We ran r²SCAN on a neutral O vacancy defect in Bi₂WO₆ (Aea2, orthorhombic) (site 8b at 0.23 0.25 0.71, O-rich) and found that its unrelaxed defect formation energy is 4.18 eV and its change in total magnetic moment is 0.0 μB.

We ran r²SCAN on the (101̄0) facet of Ba₅V₅O₁₄ (P3̄m1, trigonal) (terminated by Ba₂VO (out of Ba₂VO₂), with O beneath, from the bulk band edges) and found that its ionization energy is 2.1 eV.

When a random solid solution of Ta₂.₂₅Zr₀.₇₅AlC₂ (P6₃/mmc, hexagonal) is calculated with r²SCAN, the mean separation between nearest-neighbor tantalum and carbon atoms is 2.21 angstrom and the mean separation between nearest-neighbor zirconium and carbon atoms is 2.28 angstrom.

When the complex formed by F at the O position and a Hf vacancy defect in m-HfO₂ is calculated with HSE06 (remark: the host may rearrange around F_O–v_Hf(0)), the net magnetic moment of the defect with charge 0 is 1 μB.

We ran r²SCAN on the (010) surface of KCr5S8 (C2/m) (ending in KCr5S8 over KCr5S8) and found that its height of occupied surface states above the valence-band maximum (VBM) is 0.31 eV, its surface LUMO depth below the bulk conduction band minimum is 0.40 eV and its isotropic surface stress f (tensile positive) is 0.1 N/m.

When the (111) facet of LaNiSb (F4̄3m, cubic) (Sb-terminated, with Ni beneath) is calculated with r²SCAN, the work function is 5.1 eV.

When the (100) facet of IrSbS (Pca2₁, orthorhombic) (SbS-terminated, with Ir beneath, from the bulk band edges) is calculated with r²SCAN, the ionization energy is 5.6 eV.

We ran HSE06 on F at the O position in Y₃ONS₂ (C2/m, monoclinic) (remark: further charges may be stable) and found that its (1+/0) level relative to the valence band maximum is 3.16 eV and its (1+/0) level's depth below the conduction band minimum is 0.07 eV.

We ran r2SCAN+U on the (100) facet of GeVO₄ (Cmmm, orthorhombic) (O-terminated, with GeVO₂ beneath, from the bulk band edges) and found that its electron affinity is 5.5 eV.

We ran r²SCAN on the (100) facet of HoZn₃ (Pnma, orthorhombic) (terminated by a half-occupied layer of Zn, with Zn and Zn beneath) and found that its work function is 4.2 eV.

We ran r2SCAN+rVV10 with HSE06 band edges on Br at the Se position in CuTiPSe₅ (P1̄, triclinic) (site 2i at 0.06 0.23 0.53) and found that its PL FWHM (300 K, electron capture, initial charge +1) is 0.25 eV.

When Mn at the Al position in BeAl₂SiN₄ (I4̄2m, tetragonal) is calculated with r2SCAN with HSE06 band edges, the number of unpaired electrons in the +2 charge state is 2, the number of unpaired electrons in the +1 charge state is 3, the number of unpaired electrons in the 0 charge state is 4 and the number of unpaired electrons in the -1 charge state is 5.

We ran r2SCAN with HSE06 band edges on Nd at the Ba position in BaMgAsF (P4/nmm, tetragonal) (remark: further charges may be stable) and found that its number of unpaired spins in the +1 charge state (4f electrons not counted) is 0.00 and its number of unpaired spins in the 0 charge state (4f electrons not counted) is 1.

When the (101) surface of CaAuGa (Pnma) (ending in Ca2Au over Ga) is calculated with r²SCAN, the isotropic surface stress f (tensile positive) is 0.6 N/m.

When a F vacancy defect in BaHfF₆ (Cmme, orthorhombic) (site 16o at 0.19 0.13 0.75, in the growth that favours it most) is calculated with r2SCAN with HSE06 band edges (remark: further charges may be stable), the formation energy (charge +1, Fermi level at VBM) is -6.48 eV, the formation energy (charge 0, Fermi level at VBM) is 1.65 eV and the formation energy (charge -1, Fermi level at VBM) is 10.07 eV.

We ran HSE06 on the (101) facet of SrSn₂Se₃ (Immm, orthorhombic) (terminated by a half-occupied layer of SrSe, with SnSe beneath, from the bulk band edges) and found that its ionization energy is 3.8 eV.

We ran r2SCAN+rVV10 with HSE06 band edges on F at the Se position in LiInSe₂ (Pna2₁, orthorhombic) (site 4a at 0.08 0.12 0.37, in the growth that favours it most) and found that its formation energy (charge +1, Fermi level at VBM) is 0.38 eV, its formation energy (charge 0, Fermi level at VBM) is 2.12 eV, its formation energy (charge -1, Fermi level at VBM) is 3.53 eV and its formation energy (charge -2, Fermi level at VBM) is 6.75 eV.

When the (010) facet of LaFe₂Al₈ (Pbam, orthorhombic) (Al-terminated, with LaAl, Al, Al, Al, Fe, Fe, Al and 3 Al beneath) is calculated with r²SCAN, the isotropic surface stress f (tensile positive) is 0.6 N/m.

When the (0001) surface of NdRe2 (P63/mmc) (ending in Re over Nd) is calculated with r²SCAN, the work function is 2.8 eV.

When the (101) surface of CuMoO4-III (P-1) (ending in O over O) is calculated with r²SCAN, the theoretical E_gap at the surface is 1.02 eV.

When the (001) surface of Cu9Fe9S16 (P-42m) (ending in Cu2Fe2 (out of Cu5Fe3) over 8 S) is calculated with r²SCAN, the work function is 5.4 eV.

We ran r²SCAN on the (100) surface of sulvanite Cu3NbS4 (P-43m) (ending in half a plane of Cu over 2 S) and found that its specific surface energy is 0.5 J/m^2.

When the (001) facet of Ba₂VO₄ (P2₁/c, monoclinic) (Ba-terminated, with O beneath) is calculated with r2SCAN+U (remark: The ionisation energy lies outside the usual range, so it may be wrong), the sphere-integrated magnetic moment of the topmost vanadium atoms is 0.67 μB.

We ran r2SCAN with HSE06 band edges on Cr on Ga's site in GaAlO3 (Pna21) (site 4a at 0.18 0.15 0) and found that its zero-phonon transition energy for electron capture by the q = +1 defect is 2.69 eV, its relaxation energy E_rel (electron capture, initial charge +1) is 1.51 eV, its average phonon energy for electron capture in charge state +1 is 81 meV, its lower-bound estimate of the Huang–Rhys parameter S for electron trapping in charge state +1 is 18.7, its classical barrier for nonradiative electron capture in the +1 charge state is 0.23 eV and its Eem (radiative e⁻ capture, initial charge +1) is 1.18 eV.